compound, space group, case, functional, remark, result
barium indium telluride (BaIn₂Te₄), "P4/nbm, #125", "(101) surface, 10.9 Å thick layer", r2SCAN meta-GGA, -, specific surface energy 0.4 J/m²
Li4CuNBr2, Immm, "(100) surface, 9.1 Å film", HISS+SOC, -, EA 2.7 eV
barium tungsten oxide (Ba₂WO₅), "Pnma, #62", "Ti substituting for W, sublattice concentration 1/4", r2SCAN+D3(BJ)-ATM, -, substitutional energy 2.0 eV
calcium lanthanum iron oxide (Ca₂LaFeO₆), "R3̄, #148", "Co substituting for Fe, sublattice concentration 1/4", r2SCAN meta-GGA, not the ground state, calculated largest energy gap near the Fermi level 0.620 eV; calculated E_gap (HOMO-LUMO) 0.351 eV
TaMoIr₂Co₄ intermetallic, "Amm2, #38", "Re substituting for Mo, sublattice concentration 1/4", optB88-vdW, -, "near-Fermi-level density of states (DOS, window half-width ≈ 0.4 eV) 0.884 states/eV per atom; spin polarisation near the Fermi level -0.70 %; cell spin magnetic moment 3.33 Bohr magnetons; largest local spin magnetic moment μ_spin 0.376 Bohr magnetons"
(112̄0)-oriented Pd₂TeSe₆ surface, "P3̄1m, #162", 13.4 Å thick layer, optPBE-vdW, doubtful: it includes the strain energy of another functional's geometry, specific surface energy 0.3 J/m²
TiNb2Mo, Fm-3m, "(110) surface, 9.1 Å film", DFT-LDA, -, "near-Fermi-level density of states (DOS, window half-width ≈ 0.2 eV) 1.475 states/eV per atom"
copper indium sulfide (CuInS₂), "R3m, #160", "Cl substituting for S (next to 1 Cu and 3 In), sublattice concentration 1/14", r2SCAN meta-GGA, -, unit-cell edge length a 3.950 Å; lattice parameter c 19.28 Å; average nearest-neighbor distance at the 4-coordinate dopant site 2.775 Å; relative change in volume per atom 2.182 %
ZrSi₂O₆, "C2/c, #15", "As substituting for O (site 3 of 3), sublattice concentration 1/24", r2SCAN meta-GGA, -, substitutional energy 7.1 eV
Cu₄Zn₄Al intermetallic, "I4/mmm, #139", "Hg substituting for Zn, sublattice concentration 1/12", r2SCAN meta-GGA, -, substitutional energy 1.0 eV
Sc8P3S4, C2/m, "neutral S vacancy (site 3 of 3), 30-atom cell, from the pure elements", GGA-PBEsol, -, defect formation energy 4.3 eV
Pt₄Ni₅ intermetallic, "C2/m, #12", -, PBEsol+DMFT, -, largest long-lived d-shell local moment in the paramagnetic state 0.384 Bohr magnetons; max. d-shell μ_inst 1.063 Bohr magnetons; mass enhancement m*/m 1.764